crystal & symmetry & theory & maximum atom-resolved spin moment [Bohr magnetons] \\
\hline
orthorhombic GdCrBi$_3$ & #57 & PBE+U & 6.940 \\